Computed values

Sn5C (P3m1) by DFT-PBEsol → resistivity from phonons at 300 K (in the basal plane) 91.48 μΩ cm, resistivity from phonons at 300 K (along c) 351.1 μΩ cm, electron-phonon coupling constant λ 0.950, electrons' mean free path at 300 K 3.820 nm
CdAgCu (I4mm) by DFT-r2SCAN → resistivity from phonons at 300 K (in the basal plane) 4.365 μΩ cm, resistivity from phonons at 300 K (along c) 5.546 μΩ cm, electron-phonon coupling constant λ 0.311, electrons' mean free path at 300 K 18.53 nm
YCu3Ge (P4mm), on the lattice of YPt3Ge by DFT-r2SCAN → resistivity from phonons at 300 K (in the basal plane) 77.53 μΩ cm, resistivity from phonons at 300 K (along c) 72.24 μΩ cm, electron-phonon coupling constant λ 1.426, electrons' mean free path at 300 K 1.801 nm
Pd4Mg3Al (I4/mmm) by DFT-r2SCAN → resistivity from phonons at 300 K (in the basal plane) 5.940 μΩ cm, resistivity from phonons at 300 K (along c) 5.507 μΩ cm, electron-phonon coupling constant λ 0.277, electrons' mean free path at 300 K 18.25 nm